Simulation summary

formula  symmetry  system  functional  remark  result
amorphous phase of InGaZnO$_4$ (270 K/ps quench)  -  In atom (neighbours O at 2.06, 2.12, 2.15, 2.29, 2.31 and 2.45 Å; nearest metal Zn at 2.93 Å; 3.43 Å from the defect) at interstitial H (charge +1; as a hydroxyl; nearest metals Zn at 2.5 Å, Ga at 2.6 Å, In at 2.6 Å, Zn at 2.9 Å and In at 3.1 Å)  HSE06 ΔSCF on r2SCAN geometries  not checked against measurements; a learned potential made the glass; without the cell's charged background, about 0.2 eV higher per unit of positive charge  In 3d BE shift vs. mean In BE of the defect-free film -0.07 eV
amorphous In-Ga-Zn oxide (In:Ga:Zn = 1:1:4)  -  In atom (with a share of the trapped electrons; neighbours O at 2.17, 2.19, 2.20 and 2.42 Å; nearest metal Ga at 3.16 Å; 1.92 Å from the defect) at an O vacancy (charge 0; the missing O was bonded to 1 In, 1 Ga and 1 Zn; nearest metals In at 1.9 Å, Zn at 2.0 Å, Ga at 2.0 Å, Zn at 3.2 Å and Zn at 3.3 Å)  r2SCAN ΔSCF  not checked against measurements; a learned potential made the glass; it may ionize in a larger cell  In 3d BE shift vs. mean In BE of the defect-free film -0.82 eV
amorphous In-Ga-Zn oxide (In:Ga:Zn = 5:1:3)  -  In atom (neighbours O at 2.09, 2.22, 2.24, 2.30 and 2.45 Å; H at 1.79 Å; nearest metal In at 3.11 Å; 1.79 Å from the defect) at an O vacancy holding two H (charge 0; as two H on metals; the missing O was bonded to 3 In and 1 Zn; nearest metals In at 2.0 Å, In at 2.5 Å, Zn at 2.5 Å, In at 2.7 Å and In at 2.8 Å)  HSE06 ΔSCF on r2SCAN geometries  not checked against measurements; a learned potential made the glass; includes a lasting rearrangement of the glass  In 3d BE shift vs. mean In BE of the defect-free film 0.03 eV
bixbyite diindium trioxide  #206  fluorine–fluorine defect pair (F$_{i}$–F$_{O}$), charge 0, atom: In with 5 O at 2.14 to 2.25 Å and 2 F at 2.17 to 2.20 Å, 2.2 Å from the defect  PBEsol ΔSCF on r2SCAN geometries  such values missed their lab check, which had only other elements  In 3d binding energy shift with respect to the corresponding site in the pristine bulk 0.10 eV; In 3d BE shift referenced to the mean over In sites in the pristine host 0.11 eV
amorphous In-Zn mixed oxide with a molar In-to-Zn ratio of 1:1  -  In atom (neighbours O at 2.05, 2.07, 2.09 and 2.10 Å; nearest metal Zn at 3.12 Å; 2.29 Å from the defect) at an O vacancy (charge +2; the missing O was bonded to 2 In and 2 Zn; nearest metals Zn at 2.1 Å, In at 2.3 Å, In at 2.5 Å, Zn at 3.0 Å and Zn at 3.1 Å)  LAK ΔSCF on r2SCAN geometries  not checked against measurements; a learned potential made the glass; without the cell's charged background, about 0.2 eV higher per unit of positive charge  In 3d BE shift vs. mean In BE of the defect-free film 0.34 eV
amorphous In-Ga-Zn oxide (In:Ga:Zn = 2:1:1)  -  In atom (neighbours O at 2.04, 2.11, 2.13, 2.16, 2.17 and 2.54 Å; nearest metal Zn at 3.16 Å; 3.64 Å from the defect) at an O vacancy (charge +2; the missing O was bonded to 1 In and 2 Ga; nearest metals Ga at 2.3 Å, In at 2.5 Å, Ga at 2.6 Å, In at 3.1 Å and In at 3.6 Å)  LAK ΔSCF on r2SCAN geometries  not checked against measurements; a learned potential made the glass; without the cell's charged background, about 0.2 eV higher per unit of positive charge  In 3d BE shift vs. mean In BE of the defect-free film -0.81 eV
amorphous phase of In-Ga-Zn-O with 4:1:1 cation stoichiometry  -  In atom (with a share of the trapped electrons; neighbours O at 2.07, 2.10, 2.30 and 2.43 Å; nearest metal Ga at 2.80 Å; 1.67 Å from the defect) at an O vacancy (charge 0; the missing O was bonded to 1 In, 1 Ga and 2 Zn; nearest metals Ga at 1.6 Å, In at 1.7 Å, Zn at 2.4 Å, Zn at 2.5 Å and Zn at 3.5 Å)  r2SCAN ΔSCF  not checked against measurements; a learned potential made the glass  In 3d BE shift vs. mean In BE of the defect-free film -0.27 eV
CuAu-I ordered In$_{0.5}$Ga$_{0.5}$As  #115  tin replacing indium, In and Ga in alternate (001) planes (the real alloy is mostly random), charge +1, atom: In with 4 As at 2.62 to 2.65 Å, 4.2 Å from the defect  r2SCAN ΔSCF  such values missed their lab check, which had only other elements; one k-point can split like atoms by about 0.3 eV  In 3d core-level shift (CLS) referenced to the ideal bulk crystal 0.24 eV; initial-state component of the indium 3d XPS chemical shift, referenced to the defect-free host 0.24 eV; core-hole screening component of the indium 3d XPS chemical shift vs. the defect-free crystal 0.00 eV
amorphous phase of In-Ga-Zn-O with 10:1:1 cation stoichiometry  -  In atom (neighbours O at 2.13, 2.19, 2.20, 2.23 and 2.26 Å; H at 1.92 Å; nearest metal In at 3.22 Å; 1.92 Å from the defect) at an O vacancy holding one H (charge +1; as H on metal; the missing O was bonded to 2 In, 1 Ga and 1 Zn; nearest metals In at 2.1 Å, Zn at 2.2 Å, In at 2.2 Å, Ga at 2.4 Å and In at 3.6 Å)  r2SCAN ΔSCF  not checked against measurements; a learned potential made the glass; without the cell's charged background, about 0.2 eV higher per unit of positive charge  In 3d BE shift vs. mean In BE of the defect-free film 0.29 eV
amorphous phase of In-Ga-Zn-O with 2:1:2 cation stoichiometry  -  In atom (with a share of the trapped electrons; neighbours O at 2.09, 2.16, 2.26 and 2.30 Å; nearest metal Ga at 2.59 Å; 3.62 Å from the defect) at an O vacancy holding one H (charge -1; as H on metal; the missing O was bonded to 2 Ga and 1 Zn; nearest metals Zn at 1.7 Å, Ga at 1.8 Å, Ga at 2.6 Å, Zn at 2.9 Å and In at 3.2 Å)  r2SCAN ΔSCF  not checked against measurements; a learned potential made the glass; it may ionize in a larger cell; metals trap two of the electrons, and in HSE06 such forms are almost never as stable as charge +1; includes a lasting rearrangement of the glass; without the cell's charged background, about 0.2 eV higher per unit of positive charge  In 3d BE shift vs. mean In BE of the defect-free film -0.26 eV
amorphous phase of In-Ga-Zn-O with 3:2:1 cation stoichiometry  -  metal atom (of those within 4 Å) whose 1s level changes most at interstitial H (charge +1)  LAK ΔSCF on r2SCAN geometries  not checked against measurements; a learned potential made the glass; without the cell's charged background, about 0.2 eV higher per unit of positive charge; some sites include a lasting rearrangement of the glass  mean In 3d core-level binding-energy shift over 4 In sites (relative to the In mean in the defect-free film) 0.30 eV; In 3d CLS (min. of 4 In sites, site BE minus average In BE in the defect-free film) 0.05 eV; In 3d BE shift vs. the defect-free film's In mean (highest of 4 sites occupied by In) 0.67 eV
amorphous phase of In-Ga-Zn-O with 4:2:3 cation stoichiometry  -  In atom (neighbours O at 2.10, 2.11, 2.16, 2.38 and 2.40 Å; H at 1.88 Å; nearest metal Zn at 2.82 Å; 1.88 Å from the defect) at interstitial H (charge -1; as H on metal; nearest metals In at 1.9 Å, Ga at 2.0 Å, Ga at 2.1 Å, Ga at 2.8 Å and Zn at 3.4 Å)  LAK ΔSCF on r2SCAN geometries  not checked against measurements; a learned potential made the glass; usually not the lowest form at this charge; without the cell's charged background, about 0.2 eV higher per unit of positive charge  In 3d BE shift vs. mean In BE of the defect-free film -0.09 eV
amorphous Al$_2$O$_3$ layer on a bixbyite-structured In$_2$O$_3$(001) substrate  -  In atom (bonded to 6 O at 2.15 to 2.33 Å; 1.0 Å into the bixbyite In2O3 from the interface) in a stack  PBEsol ΔSCF on HSE06 geometries  atoms' shifts narrowly missed their lab check; one small model of the interface  core-level In 3d binding-energy shift (relative to the mean line inside the bixbyite In2O3) 0.37 eV; initial-state part of the In 3d shift (relative to the mean line inside the bixbyite In2O3) 0.29 eV; final-state (screening) part of the In 3d shift (relative to the mean line inside the bixbyite In2O3) 0.08 eV
amorphous In-Ga-Zn oxide (In:Ga:Zn = 3:1:2)  -  In atom (with a share of the trapped electrons; neighbours O at 2.16, 2.23, 2.24, 2.31 and 2.34 Å; nearest metal In at 2.96 Å; 2.6 Å from the defect) at interstitial H (charge -1; as a hydroxyl; nearest metals Zn at 2.4 Å, Zn at 2.4 Å, In at 2.6 Å, In at 2.7 Å and In at 2.9 Å)  r2SCAN ΔSCF  not checked against measurements; a learned potential made the glass; the structure isn't a minimum in HSE06; it may ionize in a larger cell; metals trap two of the electrons, and in HSE06 such forms are almost never as stable as charge +1; includes a lasting rearrangement of the glass; without the cell's charged background, about 0.2 eV higher per unit of positive charge  In 3d BE shift vs. mean In BE of the defect-free film -0.04 eV
amorphous In-Zn oxide (In:Zn = 2:1)  -  In atom (neighbours O at 2.09, 2.11, 2.13 and 2.58 Å; H at 1.88 Å; nearest metal In at 3.37 Å; 1.88 Å from the defect) at an O vacancy holding one H (charge +1; as H on metal; the missing O was bonded to 3 In; nearest metals In at 2.0 Å, In at 2.1 Å, In at 2.8 Å, In at 3.3 Å and In at 3.7 Å)  HSE06 ΔSCF on r2SCAN geometries  not checked against measurements; a learned potential made the glass; without the cell's charged background, about 0.2 eV higher per unit of positive charge  In 3d BE shift vs. mean In BE of the defect-free film 0.60 eV